MgCu3S2TeSe [Pm]
functional: DFT (r2SCAN)
mean atomic volume: 21.1 Å³/atom

trigonal Zr2N2Te [P-3m1, #164], ε_[11-20] = +1.5%, uniaxial
functional: MACE-MPA-0 (machine-learned potential)
mean atomic volume: 17.0 Å³/atom